Compound  Case  Functional  Remark  Adsorption energy of the reacted state relative to the gas-phase molecule (negative if exothermic) [eV]
acetylacetone (enol) adsorbed on bare monoclinic HfO2(-111)  coverage 0.76 per nm², reacted: split into C5H7O2 (on Hf) and H (on O), 1 O-H bond opened  RPBE-D3//r2SCAN+rVV10  other products may be lower  -2.21
adsorbed O2 on clean Pnma NiSi(010), with b the shortest cell edge  coverage 0.89 per nm², reacted: split into 2 × O (on Si), 1 O-O bond opened  RPBE  not checked against measurements; the thin slab distorts; the surface is metastable, as it has a lower form; other products may be lower  -6.32